Y2O2Te in I4/mmm, -1% equibiaxial strain in (110); PET-OMat-S (machine-learned potential); E(ε) − E(0): 1.788 meV per atom; mean in-plane normal stress in the tension-positive convention: -1.533 GPa
AgPd2RhMg4 in R-3m, +2% equibiaxial strain in (0001); PET-OMat-S (machine-learned potential); E(ε) − E(0): 7.139 meV per atom; mean in-plane normal stress in the tension-positive convention: 3.394 GPa
Zn3MgCdO5 in P1, -2.4% uniaxial strain parallel to [010]; PET-OMAD-S (machine-learned potential); E(ε) − E(0): 2.098 meV per atom; uniaxial stress (+ tensile, − compressive): -2.123 GPa
Mg6SnSiNF in F-43m, -1.6% uniaxial strain along [111]; vdW-DF3-opt1; E(ε) − E(0): 1.425 meV per atom; uniaxial stress (+ tensile, − compressive): -1.724 GPa
Ga2In4Te3Se3 in P3m1, -2.4% equibiaxial strain in (0001); rev-vdW-DF2; E(ε) − E(0): 8.915 meV per atom; mean in-plane normal stress in the tension-positive convention: -1.883 GPa
LaCaSe2 in P4/mmm, +0.75% equibiaxial strain in (001); PET-MAD-S 1.6 (machine-learned potential); E(ε) − E(0): 1.595 meV per atom; mean in-plane normal stress in the tension-positive convention: 1.216 GPa
CoTa2 in I4/mcm, uniaxial [110] strain of +3%, laterally clamped; EAM (force field); E(ε) − E(0): 12.33 meV per atom; uniaxial stress (+ tensile, − compressive): 8.279 GPa
CuAu-type PtNi, -1.2% equibiaxial strain in (100); EAM (force field); E(ε) − E(0): 2.956 meV per atom; mean in-plane normal stress in the tension-positive convention: -3.116 GPa
Zn4NiZr5 in P4/mmm, -0.8% equibiaxial strain in (001); PBEsol; E(ε) − E(0): 0.454 meV per atom; mean in-plane normal stress in the tension-positive convention: -0.676 GPa
GaRu2Sc3 in P4/mmm, +2% equibiaxial strain in (001); MACE-MPA-0 (machine-learned potential); E(ε) − E(0): 9.338 meV per atom; mean in-plane normal stress in the tension-positive convention: 4.212 GPa
AgCaSb in Pnma, +1.5% equibiaxial strain in (001); r²SCAN+D4+SOC; E(ε) − E(0): 3.033 meV per atom; mean in-plane normal stress in the tension-positive convention: 1.261 GPa
AgLa5S8 in I-4, -0.8% equibiaxial strain in (100); PBEsol; E(ε) − E(0): 1.213 meV per atom; mean in-plane normal stress in the tension-positive convention: -1.179 GPa
AgPd3Sc2 in P4mm, +2% equibiaxial strain in (001), other strain components zero; MACE-MPA-0 (machine-learned potential); E(ε) − E(0): 8.703 meV per atom; mean in-plane normal stress in the tension-positive convention: 3.788 GPa
PdMn3Ti4 in P4/mmm, uniaxial [110] strain of +1.6%, laterally clamped; SevenNet-l3i5 (machine-learned potential); E(ε) − E(0): 2.338 meV per atom; uniaxial stress (+ tensile, − compressive): 3.294 GPa
Mo8Cu in I4/mmm, uniaxial [110] strain of +1.5%, laterally clamped; EAM (force field); E(ε) − E(0): 3.861 meV per atom; uniaxial stress (+ tensile, − compressive): 5.295 GPa
Ag2Pd3 in P4/mmm, +2% equibiaxial strain in (001), other strain components zero; EAM (force field); E(ε) − E(0): 11.51 meV per atom; mean in-plane normal stress in the tension-positive convention: 5.552 GPa
CsRb4CuSb2 in R-3m, +1.5% shear strain between [0001] and [1-100]; PBEsol; E(ε) − E(0): 0.053 meV per atom; shear stress component: 0.028 GPa
AgMg2F5 in Cmcm, -2% equibiaxial strain in (001); r²SCAN+D4; E(ε) − E(0): 4.296 meV per atom; mean in-plane normal stress in the tension-positive convention: -2.856 GPa
Mo5Ge3 in I4/mcm, -0.75% uniaxial strain along [001]; PET-OMAD-S (machine-learned potential); E(ε) − E(0): 0.821 meV per atom; uniaxial stress (+ tensile, − compressive): -2.389 GPa
InScK2O4 in P-6m2, +2% equibiaxial strain in (0001), other strain components zero; r2SCAN; E(ε) − E(0): 9.186 meV per atom; mean in-plane normal stress in the tension-positive convention: 5.293 GPa
AlWO4 in C2/m, +2.4% equibiaxial strain in (001), other strain components zero; r2SCAN; E(ε) − E(0): 20.45 meV per atom; mean in-plane normal stress in the tension-positive convention: 13.53 GPa
CdRb2GeSe4 in I-4, [100]–[001] shear strain: +3%; PET-OMAD-S (machine-learned potential); E(ε) − E(0): 0.630 meV per atom; shear stress component: 0.219 GPa
NiAs-type BaO in P63/mmc, -0.8% equibiaxial strain in (11-20); rigid-ion Morse (force field); E(ε) − E(0): 0.815 meV per atom; mean in-plane normal stress in the tension-positive convention: -0.779 GPa
In2BaO4 in R-3m, [1-100]–[11-20] shear strain: +1.8%; PET-OMAD-S+D3(BJ) (machine-learned potential); E(ε) − E(0): 0.249 meV per atom; shear stress component: 0.270 GPa
Pt2K2RbCsTe4 in C2, -0.5% equibiaxial strain in (010); PET-OMat-S (machine-learned potential); E(ε) − E(0): 0.369 meV per atom; mean in-plane normal stress in the tension-positive convention: -0.326 GPa
NbIr in P4/mmm, -1.6% biaxial strain in the (100) plane; PBEsol (remark: doubtful); E(ε) − E(0): 14.43 meV per atom
Ni5GeSi in P4/mmm, +2% biaxial strain in the (110) plane; PET-OMat-S (machine-learned potential); E(ε) − E(0): 8.659 meV per atom; mean in-plane normal stress in the tension-positive convention: 5.801 GPa
InBr in Cmcm, -4.5% equibiaxial strain in (010), other strain components zero; AM05; E(ε) − E(0): 20.30 meV per atom; mean in-plane normal stress in the tension-positive convention: -2.541 GPa
AlZnY in P63/mmc, -1.2% equibiaxial strain in (0001); r2SCAN; E(ε) − E(0): 3.084 meV per atom; mean in-plane normal stress in the tension-positive convention: -2.107 GPa
Al3GaPd4La2 in P-4m2, -2.4% uniaxial strain parallel to [001]; PET-OMAD-S (machine-learned potential); E(ε) − E(0): 0.217 meV per atom; uniaxial stress (+ tensile, − compressive): -0.312 GPa
zincblende InSb, +1.6% equibiaxial strain in (110), other strain components zero; HSE06 (remark: doubtful: the k-mesh, or the interpolation on it, may be too coarse); E(ε) − E(0): 7.521 meV per atom; mean in-plane normal stress in the tension-positive convention: 1.877 GPa
In6Co in P4/mmm, uniaxial [100] strain of +2%, laterally clamped; PET-OMat-S (machine-learned potential); E(ε) − E(0): 1.892 meV per atom; uniaxial stress (+ tensile, − compressive): 1.264 GPa